Computed values

With r²SCAN+U, we obtain for nickel(II) metavanadate [No. 136] a number of 3d electrons per nickel atom in filled states of 8.1, a normalized first moment of the occupied Ni 3d projected density of states about the VBM of -2.77 eV, a number of 3d electrons per vanadium atom in filled states of 2.8, a normalized first moment of the occupied V 3d projected density of states about the VBM of -4.07 eV, a number of 2p electrons per oxygen atom in filled states of 4.8 and a normalized first moment of the occupied O 2p projected density of states about the VBM of -3.18 eV.

Calculations on CaMnOS [Pnma] with r2SCAN meta-GGA yield a number of 3d electrons per manganese atom in filled states of 5.3, a normalized first moment of the occupied Mn 3d projected density of states about the VBM of -1.96 eV, a number of 2p electrons per oxygen atom in filled states of 5.3, a normalized first moment of the occupied O 2p projected density of states about the VBM of -3.54 eV, a number of 3p electrons per sulfur atom in filled states of 5.3 and a normalized first moment of the occupied S 3p projected density of states about the VBM of -2.75 eV.